Simulation summary

BEEF-vdW run on Ga1 Rh6 V1 (P4/mmm) finished: density of states within about 0.4 eV of the Fermi level = 0.910 states/eV per atom
HSE06 run on Y4RuNi3 (P4/mmm), (110) surface, 11.8 Å film (remark: doubtful: it includes the strain energy of another functional's geometry) finished: surface energy = 1.3 J/m²
GGA-PBEsol run on La2ScInO6 (P21/c), (010) surface, 8.5 Å film finished: mean distance to the nearest neighbour = 2.134 Å, distance between the film's outermost nuclei = 7.385 Å, shortest distance between two atoms = 1.970 Å
HSE06 run on Pd1 Rh4 Ta5 (P4/mmm) (remark: doubtful: it includes the strain energy of another functional's geometry) finished: energy of formation = -0.6 eV per atom
r2SCAN+rVV10 run on Al1 Fe2 (I4_1/amd), (1 1 0) surface plane, 3.8 Å thick film finished: density of states within about 0.2 eV of the Fermi level = 0.712 states/eV per atom, largest spin moment on one atom = 2.987 μB
r²SCAN run on In1 Zr3, (0001) slab, approx. thickness 10 Å, Pb instead of the outermost In finished: work function = 4.1 eV
vdW-DF3-opt1 run on Ba4Sc3O10 (I4/mmm) finished: density of states within about 0.4 eV of the Fermi level = 0.977 states/eV per atom
HISS run on O6 Ru2 Sr1 (P6_3/mcm), (10-11) surface plane, 4.1 Å thick film finished: ionization potential = 6.6 eV
HSE06 run on Ba9 In4 (P-1) finished: density of states within about 0.4 eV of the Fermi level = 1.016 states/eV per atom
HSE12s run on Si1 Ti2 (I4/mcm), (1 0 0) surface plane, 6.1 Å thick film finished: theoretical band gap = 0.0 eV
r²SCAN run on Cl6 Ge1 K1 V1 (P312) finished: lattice constant a = 6.521 Å, lattice constant c = 6.827 Å
SevenNet-0 (machine-learned potential) run on WTi3Mo2C6 (C2/m), (100) surface, 4.6 Å film finished: surface energy = 3.2 J/m²
GGA-PBEsol run on Se4 Sn1 Zn2 (P-42m), neutral Se vacancy defect (Vac_{Se}), 28-atom supercell finished: theoretical widest gap near the Fermi level = 0.796 eV, theoretical gap between filled and empty levels = 0.796 eV
vdW-DF-cx run on Ag5 La4 Pd2 (P2/m) (remark: doubtful: it includes the strain energy of another functional's geometry) finished: energy of formation = -0.4 eV per atom
r²SCAN run on Ag2 Al1 In1 La1 (P4/mmm) finished: volume = 23 Å³ per atom
LDA run on Al2 Ga3 In1 N6 (P3m1), Hg substituting for Ga (Hg_{Ga}) (site 1 of 3), 1 out of 12 finished: theoretical widest gap near the Fermi level = 0.991 eV, theoretical gap between filled and empty levels = 0.000 eV
PBEsol+DMFT run on Cs2 H4 Pd1 (P4_2/mnm) finished: largest lasting moment of a d shell in the paramagnet = 0.015 μB, largest instantaneous moment of a d shell = 0.635 μB
GGA-PBEsol run on Al5 Rh4 Ti1 (P4/mmm), (1 1 0) surface plane, 6.3 Å thick film finished: density of states within about 0.2 eV of the Fermi level = 0.612 states/eV per atom
r²SCAN run on Ca2YAu3 (Cmmm) finished: energy of formation = -0.9 eV per atom
LDA run on S10 Sn4 Zr1 (C2/m), ultrathin sheet, thickness of 2 layers (remark: doubtful) finished: mean electron mass = 1.26 electron masses
GGA-PBEsol run on mitrofanovite Pt3Te4, B substituting for Te (B_{Te}) (site 2 of 2), 1 out of 16 finished: substitution energy = 2.0 eV
GGA-PBEsol run on As5 Ga1 In6 Sb2 (Cm), neutral As vacancy defect (Vac_{As}) (site 2 of 5), 42-site supercell, all Δμ = 0 relative to the elemental phases finished: defect formation energy = 2.4 eV
GGA-PBEsol run on Mn5Ge, (100) film, about 7 Å thick, with Cu for the outermost Mn (remark: doubtful: the cells may be in different spin or electronic states, so their differences needn't come from the stated change) finished: work function = 4.8 eV
BEEF-vdW run on Cu11Al (P-62m), (10-10) surface, 3.8 Å film finished: work function = 4.6 eV